DFT results

With r2SCAN+rVV10, we obtain for the reaction C3H8(g) → CH(CH3)2* + H* (dissociative adsorption; CH(CH3)2 goes to the In atom and H to the N atom) at two top atoms that face each other across a trough (bare In and bare N) on clean InN(10-10) (1.61 nm² cell) a C-In bond length of the newly formed bond in the product of 2.21 Å and a H-N bond length of the newly formed bond in the product of 1.02 Å.